Simulation summary

| formula | case | functional | remark | initial-state O 1s binding-energy shift (relative to its element's mean in the defect-free film) [eV] | initial-state O 1s binding-energy shift (relative to the same atom without the defect) [eV] |
|---|---|---|---|---|---|
| a-InGaZnO4 (cooling rate 270 K/ps) | O atom (neighbours Zn at 1.99 Å (which has 4 O), Zn at 2.03 Å (4 O), Ga at 2.09 Å (5 O), In at 2.19 Å (6 O); 3.19 Å from the defect) at an O vacancy holding two H (charge 0; as two H on metals; the missing O was bonded to 1 In, 1 Ga and 2 Zn; nearest metals Ga at 1.9 Å, Zn at 2.1 Å, Zn at 3.1 Å, In at 3.3 Å and In at 3.4 Å) | r2SCAN | not checked against measurements; a learned potential made the glass; includes a lasting rearrangement of the glass; with the core hole its sign may differ | 0.49 | 0.77 |